Calculated properties

[hybrid DFT (HSE06)] intermetallic BaSr2Ca2Mg (I-4m2): enthalpy of formation = 0.00 eV atom⁻¹
[vdW-DF3-opt2] GaIn2AsSb2 (P-4m2): enthalpy of formation = -0.11 eV atom⁻¹
[DFT (r2SCAN)] titanium zirconium nitride (Ti2Zr4N3) (Cm): enthalpy of formation = -1.31 eV atom⁻¹
[hybrid DFT (HSE06)] intermetallic Zn2Al (P-3m1) (remark: doubtful: it includes the strain energy of another functional's geometry): enthalpy of formation = 0.04 eV atom⁻¹
[DFT (LDA)] niobium sulfide (Nb2S5) (C2/c) (remark: doubtful: it includes the strain energy of another functional's geometry): enthalpy of formation = -0.89 eV atom⁻¹
[DFT (r2SCAN)] magnesium chromium chloride (MgCrCl6) (R-3): enthalpy of formation = -1.44 eV atom⁻¹
[hybrid DFT (HSE06)] Ga2NP (Pmm2) (remark: doubtful: it includes the strain energy of another functional's geometry): enthalpy of formation = -0.32 eV atom⁻¹
[hybrid DFT (HSE06)] Sn5S2Se3 (I4/mmm): enthalpy of formation = -0.37 eV atom⁻¹
[DFT (r2SCAN)] In5GaAs3P3 (P3m1): enthalpy of formation = -0.38 eV atom⁻¹
[DFT (LDA)] rubidium magnesium rhodium chloride (RbMgRhCl6) (P312) (remark: doubtful: it includes the strain energy of another functional's geometry): enthalpy of formation = -1.55 eV atom⁻¹
[DFT (PBEsol)] ZnTeO4 (P2/c): enthalpy of formation = -1.16 eV atom⁻¹
[DFT (LDA)] intermetallic CaMg2PdPt (Cmcm) (remark: doubtful: it includes the strain energy of another functional's geometry): enthalpy of formation = -0.66 eV atom⁻¹
[DFT (r2SCAN)] intermetallic MnNi2 (Fd-3m) (remark: not the ground state): enthalpy of formation = -0.16 eV atom⁻¹
[TM] NaAlZrO4 (I-4): enthalpy of formation = -2.81 eV atom⁻¹
[hybrid DFT (HSE06)] intermetallic Sc3OsRuAu (I4/mmm): enthalpy of formation = -0.76 eV atom⁻¹
[hybrid DFT (HSE06)] B2PSb (Pmc2_1): enthalpy of formation = 0.01 eV atom⁻¹
[optB88-vdW] MgK2C2O6 (R-3m): enthalpy of formation = -2.15 eV atom⁻¹
[DFT (r2SCAN)] aluminum bismuth selenide (Al5Bi3Se3) (Pmm2): enthalpy of formation = -0.40 eV atom⁻¹
[DFT (PBEsol)] BaSrIn4O8 (P-31m): enthalpy of formation = -1.82 eV atom⁻¹
[DFT (PBEsol)] intermetallic Sc3ZnAlIn (I4/mmm): enthalpy of formation = -0.45 eV atom⁻¹
[DFT (r2SCAN)] Mo2SSe3 (P-1) (remark: doubtful: it includes the strain energy of another functional's geometry): enthalpy of formation = -0.69 eV atom⁻¹
[DFT (r2SCAN)] WCu4 (R-3m): enthalpy of formation = 0.23 eV atom⁻¹
[DFT (r2SCAN)] Hg4MgSe3Te2 (R3m): enthalpy of formation = -0.43 eV atom⁻¹
[PET-OMAD-S (machine-learned potential)] In2Te5 (diindium pentatelluride) (I4/m): enthalpy of formation = -0.20 eV atom⁻¹; vs lab value: In2Te5 (phase not stated): formation enthalpy = -175.3 kJ/mol (298.15 K)
[hybrid DFT (HSE06)] cesium rubidium potassium iodide (CsRbK2I4) (P2/m): enthalpy of formation = -1.71 eV atom⁻¹
[hybrid DFT (HSE06)] cesium rubidium iodide (CsRb4I5) (Immm): enthalpy of formation = -1.72 eV atom⁻¹
[SCAN] Ru2Mn2YLaP4 (C222) (remark: doubtful: it includes the strain energy of another functional's geometry): enthalpy of formation = -0.95 eV atom⁻¹
[vdW-DF-cx] intermetallic Ca2AuCu (Fm-3m): enthalpy of formation = -0.39 eV atom⁻¹
[hybrid DFT (HSE06)] ScSbO3 (C2/m): enthalpy of formation = -2.40 eV atom⁻¹
[DFT (r2SCAN)] Sr5BaSSe3Te2 (Cm): enthalpy of formation = -2.26 eV atom⁻¹
[hybrid DFT (HSE06)] titanium zinc nitride (Ti2ZnN) (R-3m) (remark: doubtful: it includes the strain energy of another functional's geometry): enthalpy of formation = -1.10 eV atom⁻¹
[DFT (PBEsol)] zirconium tantalum nitride (ZrTa2N) (P4/nmm): enthalpy of formation = -0.94 eV atom⁻¹